Simulation summary

Formula	Symmetry	System	Theory	Remark	Result
Ga₆PSb₂As₃	P1	-	PBEsol	-	energy of formation -0.24 eV per atom
Zn₃PtY₂	Pmm2	substitutional Cd on the Zn site (next to 2 Pt and 1 Zn), 1 out of 24	PET-OMat-S (machine-learned potential)	-	substitution energy 0.56 eV
AgNa₄I₅	R-3m	(11-20) surface, film thickness 6.7 Å	r2SCAN-L	-	ionization potential 5.02 eV
LuYLa₂O₆	P2₁/c	neutral Lu-on-Y antisite, supercell of 40 atoms	HSE06	-	theoretical widest gap near the Fermi level 6.360 eV; theoretical gap between filled and empty levels 6.360 eV
VTlK₂Se₄	I-42m	-	AM05	-	theoretical band gap 1.21 eV
GaAuZr	P6₃mc	(11-20) surface, film thickness 8.7 Å	HSE06	-	density of states within about 0.2 eV of the Fermi level 0.566 states/eV per atom
Mg2Pt6B	P4/mmm	neutral Pt interstitial, 36-atom cell	r2SCAN	-	density of states within about 0.4 eV of the Fermi level 0.452 states/eV per atom
Bi2Sb3GaTe9	Cm	sheet, 1 layer	SevenNet-l3i5 (machine-learned potential)	doubtful: it includes the strain energy of another functional's geometry	energy of formation -0.17 eV per atom
Zr₃Sb₄	I4/mmm	-	HSE06	-	energy of formation -0.67 eV per atom
V₂Se₃	P-1	(100) surface, film thickness 12.3 Å	PBEsol	not the ground state; doubtful	surface energy 0.95 J/m²
Ba₂CN₂BrI	Cm	substitutional O on the N site (site 1 of 2), 1 out of 8	PBEsol	doubtful: the moment doesn't fit the electron count, so bands are partly filled on this k-mesh	net spin moment of the cell 0.780 μB; largest spin moment on one atom 0.043 μB
VNb₃Te₈	R-3m	-	rVV10	not the ground state	elastic constant C13 14.66 GPa; elastic constant C33 47.89 GPa; elastic constant C44 9.28 GPa; largest spin moment on one atom 1.693 μB; Poisson's ratio (Hill average) 0.265
Bi₂Y₂Ba₂S	I4/mmm	(100) surface, film thickness 12.9 Å	rev-vdW-DF2	-	density of states within about 0.2 eV of the Fermi level 0.935 states/eV per atom
Sn₄Au	-	(010) thin film, approximately 12 Å thick, with Ge on the outermost Sn sites	HSE06	-	work function 4.30 eV
Sc2InN3	Pmmn	(100) surface, 9.6 Å film	PBEsol	-	electron affinity 3.73 eV
TaAs₂	I4/mmm	(100) surface, film thickness 10.2 Å	MS1	-	work function 4.33 eV
Nb₂YBa₃O₉	P-3m1	-	HSE06	-	density of states within about 0.4 eV of the Fermi level 0.209 states/eV per atom
MgMn2Rh3	P4/mmm	(101) surface, 11.4 Å film	r2SCAN+rVV10	-	work function 4.03 eV
Pt₂VMoSe₈	P2	-	r2SCAN+rVV10	doubtful	net moment 0.08 μB per atom
MgZr2Pd9	P4/mmm	neutral Zr vacancy, 24-atom cell, from the pure elements	SevenNet-0 (machine-learned potential)	-	defect formation energy 3.74 eV
MnCrSb₂O₈	Cmmm	-	HSE12s	not the ground state	largest spin moment on one atom 3.597 μB
CaMgSn	Pnma	Cd substituting for Mg, 12.5% Cd	PBEsol	-	density of states within about 0.4 eV of the Fermi level 0.201 states/eV per atom
Al₄Ga₃ZnSr₂	P-4m2	substitutional Cd on the Ga site (4-fold site), 1 out of 12	HSE06	-	density of states within about 0.4 eV of the Fermi level 0.210 states/eV per atom
antiperovskite La3AlN	Pm-3m	-	r2SCAN	-	density of states within about 0.4 eV of the Fermi level 0.519 states/eV per atom